{"formula": "InCdPS", "sg": "R3m, no. 160", "xc": "DFT-PBEsol", "lowest q = 0 optical phonon frequency ν_opt (minus sign if imaginary) [1/cm]": 45.94}
{"formula": "TiMgO3", "sg": "Cmcm, no. 63", "xc": "DFT (r2SCAN)", "lowest q = 0 optical phonon frequency ν_opt (minus sign if imaginary) [1/cm]": -87.76}
{"formula": "In2GeS", "sg": "R-3m, no. 166", "xc": "hybrid DFT (HSE06)", "lowest q = 0 optical phonon frequency ν_opt (minus sign if imaginary) [1/cm]": 76.76}
{"formula": "MgIn2S4", "sg": "P-42m", "case": "on the lattice of MgIn2Se4", "xc": "hybrid DFT (HSE06)", "lowest q = 0 optical phonon frequency ν_opt (minus sign if imaginary) [1/cm]": 75.41}
{"formula": "YLi2RbCl6", "sg": "R-3, no. 148", "case": "+1.8% shear, axes [0001] and [1-100]", "xc": "DFT-PBEsol", "lowest q = 0 optical phonon frequency ν_opt (minus sign if imaginary) [1/cm]": 44.93}
{"formula": "InNi4Ge3", "sg": "Im-3m, no. 229", "xc": "PET-OMat-S (machine-learned potential)", "lowest q = 0 optical phonon frequency ν_opt (minus sign if imaginary) [1/cm]": -44.35}
{"formula": "PdSi2", "sg": "I4/mcm, no. 140", "xc": "hybrid DFT (HSE06)", "lowest q = 0 optical phonon frequency ν_opt (minus sign if imaginary) [1/cm]": 81.44}
{"formula": "PdCoTi4", "sg": "P4/mmm, no. 123", "xc": "DFT (r2SCAN)", "lowest q = 0 optical phonon frequency ν_opt (minus sign if imaginary) [1/cm]": 111.6}
{"formula": "hexagonal Mn3Ge", "case": "(0001) in-plane biaxial strain of +0.8%", "xc": "PET-OMat-S (machine-learned potential)", "lowest q = 0 optical phonon frequency ν_opt (minus sign if imaginary) [1/cm]": 106.2}
{"formula": "GaZnAu2Hg", "sg": "P3m1, no. 156", "xc": "DFT (r2SCAN)", "lowest q = 0 optical phonon frequency ν_opt (minus sign if imaginary) [1/cm]": 29.93}
{"formula": "Nb3W", "sg": "Pm-3n", "case": "+3.38% shear strain between [001] and [110]", "xc": "PET-OMat-S (machine-learned potential)", "lowest q = 0 optical phonon frequency ν_opt (minus sign if imaginary) [1/cm]": 103.0}
{"formula": "GaRhRuZr", "sg": "F-43m, no. 216", "xc": "hybrid DFT (HSE06)", "lowest q = 0 optical phonon frequency ν_opt (minus sign if imaginary) [1/cm]": 183.7}
{"formula": "ZnHgSeTe", "sg": "R3m, no. 160", "xc": "DFT-PBEsol", "lowest q = 0 optical phonon frequency ν_opt (minus sign if imaginary) [1/cm]": 25.94, "mean phonon thermal conductivity κph at a temperature of 300 K [W/(m K)]": 0.868, "basal-plane (⊥ c) lattice thermal conductivity at T = 300 K [W/(m K)]": 0.999, "c-axis component of the lattice thermal conductivity tensor at 300 K [W/(m K)]": 0.605, "average lattice thermal conductivity of the isotopically pure crystal at 300 K [W/(m K)]": 0.873}
{"formula": "AuCu6Ge", "sg": "P-6m2", "xc": "MACE-MPA-0 (machine-learned potential)", "lowest q = 0 optical phonon frequency ν_opt (minus sign if imaginary) [1/cm]": 80.10}
{"formula": "ZrCdSeO6", "sg": "P312, no. 149", "case": "at the lattice parameters of CdTiSeO6", "xc": "LDA+U", "lowest q = 0 optical phonon frequency ν_opt (minus sign if imaginary) [1/cm]": -110.2}
{"formula": "La3N2", "sg": "R-3m", "xc": "HSE06+D3(BJ)", "lowest q = 0 optical phonon frequency ν_opt (minus sign if imaginary) [1/cm]": 67.32}
{"formula": "Ba2BiSbO6", "sg": "C2/m", "case": "+3% uniaxial strain along [100], other dimensions held", "xc": "DFT (r2SCAN)", "lowest q = 0 optical phonon frequency ν_opt (minus sign if imaginary) [1/cm]": -48.94, "direction-averaged optical dielectric constant": 4.948, "zero-frequency electronic refractive index (directional average)": 2.224}
{"formula": "Al4InP3Sb2", "sg": "R3m, no. 160", "xc": "PET-OMAD-S (machine-learned potential)", "lowest q = 0 optical phonon frequency ν_opt (minus sign if imaginary) [1/cm]": 34.95, "mean phonon thermal conductivity κph at a temperature of 300 K [W/(m K)]": 15.49, "basal-plane (⊥ c) lattice thermal conductivity at T = 300 K [W/(m K)]": 19.33, "average lattice thermal conductivity of the isotopically pure crystal at 300 K [W/(m K)]": 15.60}
{"formula": "SnTiSr2O6", "sg": "C2/m, no. 12", "xc": "r2SCAN+D3(BJ)-ATM", "lowest q = 0 optical phonon frequency ν_opt (minus sign if imaginary) [1/cm]": 51.65, "direction-averaged optical dielectric constant": 4.530, "zero-frequency electronic refractive index (directional average)": 2.128}
{"formula": "AlGaCuHf", "sg": "Pmmm, no. 47", "xc": "PET-MAD-S 1.6 (machine-learned potential)", "lowest q = 0 optical phonon frequency ν_opt (minus sign if imaginary) [1/cm]": 95.72}
{"formula": "HgSe", "sg": "P3221", "case": "-1.5% uniaxial strain along [1-100]", "xc": "DFT (r2SCAN)", "lowest q = 0 optical phonon frequency ν_opt (minus sign if imaginary) [1/cm]": 29.62}
{"formula": "CuMgO2", "sg": "Cmme, no. 67", "case": "+1.5% strain applied along the [010] axis", "xc": "SevenNet-0 (machine-learned potential)", "lowest q = 0 optical phonon frequency ν_opt (minus sign if imaginary) [1/cm]": 112.1}
{"formula": "Zr3Ti3MgSe2", "sg": "P-62m", "xc": "DFT-PBEsol", "lowest q = 0 optical phonon frequency ν_opt (minus sign if imaginary) [1/cm]": 119.5}
{"formula": "CuNa2As", "sg": "Cmcm, no. 63", "case": "-1% strain applied along the [001] axis", "xc": "DFT (r2SCAN)", "lowest q = 0 optical phonon frequency ν_opt (minus sign if imaginary) [1/cm]": 97.22}